Ru2CoPtAl4 (space group Cmmm) was studied in LDA, where its net magnetic moment equals 0.00 μB per atom.